Computed values

1. Ca4Mg3H14 in P31m, no. 157, neutral vacant Ca site (VCa) (site 2 of 2), 63-atom host supercell, chemical potentials taken from the elemental phases: LDA (remark: doubtful: it includes the strain energy of another functional's geometry) formation energy 6.53 eV
2. RbKMn2Cl6 in Cmmm, no. 65: BLYP enthalpy of formation -1.78 eV per atom
3. Co2PdNi in P-6m2, no. 187, (11-20) surface plane, slab thickness = 7.7 Å: EAM (force field) surface energy γ 1.92 J/m²
4. Sc4FeCo3 in I4/mmm, no. 139, Rh substitutional on Co (RhCo) (site 1 of 2), 1 in every 12 substituted: r²SCAN unit-cell parameter a 4.393 Å, lattice constant c 12.41 Å, average bond length at the dopant site (8 nearest neighbors) 2.710 Å, per-atom volume change ΔV/V_0 0.821 %
5. K3ScF6 in C2/m, no. 12: r2SCAN+rVV10 enthalpy of formation -3.59 eV per atom
6. B-V2O5 in C2/c: B3PW91 theoretical max. energy gap near E_F 2.977 eV, theoretical energy gap between occupied and unoccupied states 2.977 eV [observed: V2O5 (Pmmn): band gap 2.24 eV (single crystal)]
7. Au4Ag3Sn2 in C2/m, no. 12, (100) surface plane, slab thickness = 13.1 Å: PBEsol theoretical E_gap 0.00 eV
8. NbGaF6, (001) film, about 13 Å thick (on the ordered crystal's own axes), with Cl for the outermost F: PBEsol ionization potential (IP) 7.25 eV
9. chalcopyrite CuBSe2: r²SCAN unit-cell parameter a 5.289 Å, lattice constant c 9.670 Å, volumetric mass density 5.703 g/cm3, mean NN distance 2.163 Å, average distance from Cu to its 4 nearest neighbors 2.381 Å
10. BaCa2MgSn2O8 in P-3, no. 147: optPBE-vdW enthalpy of formation -2.49 eV per atom
11. Cd2ZnSe3 in Imm2, no. 44, (010) surface plane, slab thickness = 12.6 Å: r2SCAN+D3(BJ)-ATM surface energy γ 0.47 J/m²
12. GeSiC3 in Cm, no. 8, neutral Ge-on-Si antisite defect (GeSi), 50 atoms/cell: HISS DOS within ~0.4 eV of E_F 0.055 states/eV per atom
13. TiCo2NiSi2 in Pmn21, no. 31, (100) surface plane, slab thickness = 7.2 Å: HSE06 theoretical E_gap 0.00 eV
14. Sr2MgPt2Sn3 in Cm, no. 8: PBEsol DOS within ~0.4 eV of E_F 0.381 states/eV per atom
15. Li2Nb2Se3S in P3m1, no. 156, (11-20) surface plane, slab thickness = 6.9 Å: HISS (remark: doubtful: it includes the strain energy of another functional's geometry) surface energy γ 1.32 J/m²
16. Sn2SiGeN4 in Cm, no. 8: r²SCAN orientationally averaged effective hole mass (harmonic average) 0.613 m0, highest Gamma-point phonon wavenumber of the calculated cell 878.4 cm-1, ΔH_mix relative to SnGeN2 (Ima2) and SnSiN2 (Ima2) 1.245 meV atom⁻¹